[r2SCAN] Al₂₇AsP₂₆ (space group F4̄3m), (331) surface plane (remark: may be polar): surface energy per unit area = 1.3 J/m^2